Simulation summary

| Crystal | Symmetry | System | Theory | Remark | Result |
|---|---|---|---|---|---|
| ordered Si₀.₅Ge₀.₅Cl₂ | Pmn2₁, No. 31 | +3% equibiaxial strain in (100) | DFT (LDA) | - | strain energy 3.124 meV atom⁻¹; ⟨σ_∥⟩ (tension positive) 0.579 GPa |
| CaS3 | Aea2 | -1.5% biaxial strain in the (001) plane | r²SCAN+D3(BJ)-ATM | - | strain energy 2.333 meV atom⁻¹; ⟨σ_∥⟩ (tension positive) -1.135 GPa |
| B2 PdCu | Pm-3m, No. 221 | -1.5% equibiaxial strain in (111) | MEAM (force field) | - | strain energy 5.353 meV atom⁻¹; ⟨σ_∥⟩ (tension positive) -4.509 GPa |
| HgZnCdSe₃ | Cc, No. 9 | -1% uniaxial strain parallel to [010] | DFT-PBEsol | - | strain energy 0.437 meV atom⁻¹; uniaxial stress (tension positive) -0.534 GPa |
| hexagonal lithium peroxide | P6₃/mmc, No. 194 | +1.6% equibiaxial strain in (0001), other strain components zero | DFT-r2SCAN | - | strain energy 1.627 meV atom⁻¹; ⟨σ_∥⟩ (tension positive) 3.439 GPa |
| ordered Sn₀.₂₅Si₀.₇₅ | Pmmn, No. 59 | -1.5% uniaxial strain parallel to [010] | DFT-PBEsol | - | strain energy 2.073 meV atom⁻¹; uniaxial stress (tension positive) -1.886 GPa |
| HgCd4SeTe4 | R3m | +0.75% biaxial strain in the (0001) plane | Stillinger-Weber (force field) | - | strain energy 0.973 meV atom⁻¹; ⟨σ_∥⟩ (tension positive) 0.630 GPa |
| CsLaTe₂ | R3m, No. 160 | ε = +2.4% along [11-20], all other strain components zero | DFT-PBEsol | - | strain energy 2.628 meV atom⁻¹; uniaxial stress (tension positive) 0.968 GPa |
| rock-salt barium monoxide | Fm-3m, No. 225 | +0.8% uniaxial strain parallel to [001] | rigid-ion Morse (force field) | - | strain energy 0.539 meV atom⁻¹; uniaxial stress (tension positive) 1.021 GPa |
| rutile SnO2 | P42/mnm | -1% biaxial strain in the (100) plane | DFT-r2SCAN | - | strain energy 2.399 meV atom⁻¹; ⟨σ_∥⟩ (tension positive) -2.921 GPa |
| GaAl₂As₃ | I-4m2, No. 119 | -2.4% equibiaxial strain in (110) | GFN1-xTB (tight binding) | - | strain energy 7.099 meV atom⁻¹; ⟨σ_∥⟩ (tension positive) -2.194 GPa |
| Cs₄TlI₄Cl | I4, No. 79 | -0.8% uniaxial strain parallel to [100] | PET-OMAD-S (machine-learned potential) | - | strain energy 0.131 meV atom⁻¹; uniaxial stress (tension positive) -0.111 GPa |
| SiGe | Amm2 | +3% shear strain between [100] and [001] | GFN1-xTB (tight binding) | - | strain energy 3.125 meV atom⁻¹; shear stress 1.443 GPa |
| 4H-tin(IV) sulfide | - | +1.12% [1-100]/[0001] shear strain | PET-OMat-S+D3(BJ) (machine-learned potential) | - | strain energy 0.072 meV atom⁻¹; shear stress 0.092 GPa |
| Ni₃Si (trinickel silicide) | Pm-3m, No. 221 | -1% uniaxial strain parallel to [110] | PET-OMAD-S (machine-learned potential) | - | strain energy 1.016 meV atom⁻¹; uniaxial stress (tension positive) -3.181 GPa |
| GeSe₂ (germanium diselenide) | I-42d, No. 122 | -1.5% equibiaxial strain in (110) | rVV10 | doubtful: it relaxed to a cell whose proportions differ from the given one's by over 8% | strain energy 1.842 meV atom⁻¹; ⟨σ_∥⟩ (tension positive) -0.688 GPa |